Simulation summary

| Formula | Symmetry | Functional | Density [g/cm3] | Electronic density of states at the Fermi level N(EF) [per eV per atom] |
|---|---|---|---|---|
| Zr3Be5Zn | P-62m, No. 189 | GGA-PBEsol | 5.10 | 0.59 |